Task: estimate the r2SCAN result for the (110) NbRuSb half-Heusler surface (outermost layer NbRuSb, subsurface NbRuSb).
Answer: energy of occupied surface states above the valence band maximum 0.11 eV, surface LUMO depth below the bulk conduction band minimum 0.32 eV and average surface stress (f$_{xx}$ + f$_{yy}$)/2 (positive in tension) 2.1 N/m

Task: estimate the r2SCAN result for the (11$\bar{2}$0) cesium dithionate surface (P6$_{3}$mc, no. 186) (outermost layer O, subsurface CsSO).
Answer: energy of occupied surface states above the valence band maximum 0.28 eV and average surface stress (f$_{xx}$ + f$_{yy}$)/2 (positive in tension) 0.0 N/m

Task: estimate the r2SCAN+U result for the (100) surface plane of UV$_{3}$O$_{10}$ (uranium vanadium oxide) (P$\bar{1}$, no. 2) (outermost layer 2 O, subsurface O).
Answer: energy of occupied surface states above the valence band maximum 0.26 eV and average surface stress (f$_{xx}$ + f$_{yy}$)/2 (positive in tension) 2.7 N/m

Task: estimate the r2SCAN+rVV10 result for the (001) BaLaAgSe$_{2}$S surface (Cmcm, no. 63) (outermost layer half a plane of BaAgS, subsurface Se).
Answer: energy of occupied surface states above the valence band maximum 0.18 eV and average surface stress (f$_{xx}$ + f$_{yy}$)/2 (positive in tension) -0.1 N/m

Task: estimate the r2SCAN+U result for the (100) dysprosium orthoferrite surface (Pnma, no. 62) (outermost layer 2 O, subsurface Dy) (remark: 4f levels left out).
Answer: energy of occupied surface states above the valence band maximum 0.23 eV and average surface stress (f$_{xx}$ + f$_{yy}$)/2 (positive in tension) 0.9 N/m

Q: What does r2SCAN give for the (110) surface of Sc2Zr2O7 (C2/m) (ending in O over O and Sc)?
A: The energy of occupied surface states above the valence band maximum is 0.72 eV and the average surface stress (f$_{xx}$ + f$_{yy}$)/2 (positive in tension) is 1.9 N/m.

Q: What does r2SCAN give for the (110) surface of type-II clathrate Ge (Fd-3m) (ending in 2 Ge over 3 Ge)?
A: The energy of occupied surface states above the valence band maximum is 0.21 eV, the surface LUMO depth below the bulk conduction band minimum is 0.19 eV and the average surface stress (f$_{xx}$ + f$_{yy}$)/2 (positive in tension) is -0.2 N/m.

Task: estimate the r2SCAN result for the (101) surface of BaNd2CoS5 (I4/mcm) (ending in half a plane of S over Nd) (remark: 4f levels left out).
Answer: energy of occupied surface states above the valence band maximum 0.32 eV and average surface stress (f$_{xx}$ + f$_{yy}$)/2 (positive in tension) 0.3 N/m